Computed values

We ran r2SCAN on NiRuGa₂ (#123) (species: H2S) and found that its energy liberated on incorporation of H₂S is 0.81 eV per molecule and its first-step H₂S uptake by mass is 2.3 %.